First-principles data

KAuBr3 (I4/mmm)
functional: HSE06
calculated minimum direct band gap: 0.54 eV